First-principles data

compound  space group  system  method  average volume per atom [Å3/atom]
trigonal Ni₂PdIn₂  #156  -  PET-OMat-S (machine-learned potential)  16.9
trigonal BaYCu₂Ga₂  #164  [11̄00] axis strained uniaxially by -1.2%  DFT-r2SCAN  22.7
monoclinic Nb₄Co₃Ni₃Cu₂  #6  under biaxial strain of +0.8% in the (001) plane  DFT-r2SCAN  12.9
tetragonal BaYCrNiO₅  #99  -  PET-OMat-S (machine-learned potential)  13.1
TiV4Nb  F-43m  -  DFT-r2SCAN  14.9
Rb2TlPO4  Imm2  -  DFT-HSE06  19.4
monoclinic HfGa₂F₈  #12  -  DFT-PBEsol  14.3
rhombohedral ScBiS₃  #161  under biaxial strain of +2% in the (0001) plane  DFT-PBEsol  23.7